Computed values

With HSE06 on r²SCAN geometries, we obtain for a Ga atom (bonded to 4 O at 1.81 to 1.90 Å) (the lower in coupling of 2 such) in In-Ga-Zn oxide (amorphous, 1:3:2 metal atomic ratio) (no defects, quench #2) (remark: such values missed their lab check; a learned potential made the glass) a quadrupole coupling C_Q of ⁷¹Ga of -11.5 MHz. Calculations on a Ga atom (bonded to 4 O; to 5 O without the defect; 2.22 Å from the defect) at an O vacancy (charge 0; the missing O was bonded to 3 In and 1 Ga; nearest metals In at 2.2 Å, Ga at 2.2 Å, In at 2.4 Å, In at 2.8 Å and In at 3.0 Å) in amorphous InGaZnO4 of low density (5.53 g/cm³) with LAK on r²SCAN geometries (remark: such values missed their lab check; a learned potential made the glass) yield a quadrupole coupling C_Q of ⁷¹Ga of 12.5 MHz. Calculations on a Ga atom (bonded to 4 O at 1.83 to 1.90 Å) (the higher in coupling of 2 such) in Ga₂O₃ (amorphous) (no defects, quench #1) with r²SCAN with semicore states (remark: such values missed their lab check; a learned potential made the glass) yield a quadrupole coupling C_Q of ⁷¹Ga of -22.2 MHz. Calculations on a Ga atom (bonded to 4 O at 1.83 to 1.91 Å) in indium gallium oxide (amorphous, 1 In per 2 Ga) (no defects, quench #2) with LAK on r²SCAN geometries (remark: such values missed their lab check; a learned potential made the glass) yield a quadrupole coupling C_Q of ⁷¹Ga of -15.5 MHz. Calculations on a Ga atom (bonded to 4 O; 2.45 Å from the defect) at interstitial H (charge -1; as a hydroxyl; nearest metals Ga at 2.5 Å, Zn at 2.8 Å, In at 2.9 Å, Ga at 3.0 Å and Zn at 3.3 Å) in In-Ga-Zn oxide (amorphous, 1:1:2 metal atomic ratio) with HSE06 on r²SCAN geometries (remark: such values missed their lab check; a learned potential made the glass; metals trap two of the electrons, and in HSE06 such forms are almost never as stable as charge +1; includes a lasting rearrangement of the glass) yield a quadrupole coupling C_Q of ⁷¹Ga of -16.8 MHz. With DFT (r2SCAN), we obtain for a Ga atom (with a share of the trapped electrons; neighbours O at 1.85, 1.88 and 1.93 Å; nearest metal Ga at 2.64 Å; 1.61 Å from the defect) at an O vacancy (charge 0; the missing O was bonded to 3 Ga; nearest metals Ga at 1.4 Å, Ga at 1.6 Å, Ga at 2.3 Å, Zn at 3.2 Å and Ga at 3.3 Å) in amorphous Ga-Zn oxide (Ga:Zn = 2:1) (remark: such values missed their lab check; a learned potential made the glass) a quadrupole coupling C_Q of ⁷¹Ga of -18.9 MHz and a field-gradient asymmetry η of 0.43. Calculations on a Ga atom (bonded to 4 O; 3.26 Å from the defect) at interstitial H (charge +1; as a hydroxyl; nearest metals In at 2.6 Å, In at 2.7 Å, In at 2.7 Å, In at 3.0 Å and Ga at 3.0 Å) in indium gallium oxide (amorphous, 1 In per 1 Ga) with LAK on r²SCAN geometries (remark: such values missed their lab check; a learned potential made the glass; includes a lasting rearrangement of the glass) yield a quadrupole coupling C_Q of ⁷¹Ga of 11.9 MHz. Calculations on a Ga atom (bonded to 5 O at 1.83 to 2.15 Å) in In-Ga-Zn oxide (amorphous, 1:4:1 metal atomic ratio) (no defects, quench #2) with HSE06 on r²SCAN geometries (remark: such values missed their lab check; a learned potential made the glass) yield a quadrupole coupling C_Q of ⁷¹Ga of 19.4 MHz.